{"formula": "pristine ruthenium (0001) substrate", "case": "surface Ru atom (bonded to 9 Ru, and to O of the adsorbate; 0.1 Å above the adsorbate-free surface's top heavy atom; one of 3 alike) beside the adsorbed product of the step OMe* → O* + CH3* (earlier: OMe is adsorbed alone), coverage 0.99 per nm²", "xc": "r²SCAN ΔSCF on r²SCAN+rVV10 geometries", "remark": "the product may have lower forms", "core-level Ru 3d5/2 binding energy (from the Fermi level, calibrated to one measured line) [eV]": 279.98, "core-level Ru 3d5/2 binding-energy shift (relative to the substrate's own line) [eV]": -0.01, "initial-state part of the Ru 3d5/2 shift (relative to the substrate's own line) [eV]": 0.06, "final-state (screening) part of the Ru 3d5/2 shift (relative to the substrate's own line) [eV]": -0.07}
{"formula": "clean (110)-oriented RuAl surface", "case": "surface Ru atom (bonded to 6 Al and 4 Ru, and to 2 F of the adsorbate; 0.1 Å above the adsorbate-free surface's top heavy atom) beside reacted hexafluorobutadiene (split into 3 × F (on Al and Ru) and C4F3 (on Al and Ru)), coverage 1.00 per nm²", "xc": "PBEsol ΔSCF on r²SCAN+rVV10 geometries", "remark": "its lab check passed, but had no case like this; its calibration, in a metal, may not carry over; other products may be lower", "core-level Ru 3d5/2 binding energy (from the Fermi level, calibrated to one measured line) [eV]": 278.76}
{"formula": "pristine molybdenum (110) substrate", "case": "Ru atom (in C5H5Ru; bonded to 5 C, and to 4 Mo of the surface) of the adsorbed product of the step RuCp2 → Ru(C5H5)* + C5H5*, coverage 0.89 per nm²", "xc": "r²SCAN ΔSCF on r²SCAN+rVV10 geometries", "remark": "its lab check passed, but had no case like this; its calibration, in a metal, may not carry over; the product may have lower forms; less sure for a transition metal in a compound", "core-level Ru 3d5/2 binding energy (from the Fermi level, calibrated to one measured line) [eV]": 279.58}
{"formula": "(-111)-oriented monoclinic HfO2 after surface hydroxylation (2.3 × 10¹⁴ terminal and 2.3 × 10¹⁴ bridging OH groups/cm²)", "case": "Ru atom (bonded to 7 C) of intact adsorbed tricarbonyl(1,3-cyclohexadiene)ruthenium, coverage 0.76 per nm²", "xc": "r²SCAN ΔSCF on r²SCAN+rVV10 geometries", "remark": "its lab check passed, but had no case like this; its calibration, in a metal, may not carry over; less sure for a transition metal in a compound", "core-level Ru 3d5/2 binding energy (from the vacuum level of the adsorbate-free surface, calibrated to one measured line) [eV]": 287.24}